AlN, Au(Al) defect, charge 0, spin 1, about C1 symmetry, nucleus: N with 3 Al at 1.83 to 1.88 Å and 1 Au at 2.12 Å, 2.12 Å from the atom with the most spin by DFT-HSE06 → smallest-magnitude principal value of the ¹⁴N hyperfine tensor 0.69 MHz, nitrogen-14 hyperfine interaction tensor eigenvalue with the middle absolute value -1.26 MHz, largest-magnitude principal value of the ¹⁴N hyperfine tensor 13.1 MHz, core-polarization contribution to the ¹⁴N isotropic hyperfine coupling constant -5.24 MHz
GaN, F(i)–Be(Ga) complex, charge -1, spin 1/2, about Cs symmetry, nucleus: N with 3 Ga at 1.87 to 1.92 Å and 1 F at 2.05 Å, with the most spin by DFT-HSE06 → smallest-magnitude principal value of the ¹⁴N hyperfine tensor -6.21 MHz, nitrogen-14 hyperfine interaction tensor eigenvalue with the middle absolute value -6.39 MHz, largest-magnitude principal value of the ¹⁴N hyperfine tensor 110 MHz, core-polarization contribution to the ¹⁴N isotropic hyperfine coupling constant -39.6 MHz
h-BN [P63/mmc], Be on B's site, at the measured lattice, charge 0, spin 1/2, about C2v symmetry, nucleus: N with 2 B at 1.44 Å and 1 Be at 1.58 Å, with the most spin by DFT-HSE06 → smallest-magnitude principal value of the ¹⁴N hyperfine tensor -8.35 MHz, nitrogen-14 hyperfine interaction tensor eigenvalue with the middle absolute value -8.43 MHz, largest-magnitude principal value of the ¹⁴N hyperfine tensor 59.7 MHz, core-polarization contribution to the ¹⁴N isotropic hyperfine coupling constant -22.2 MHz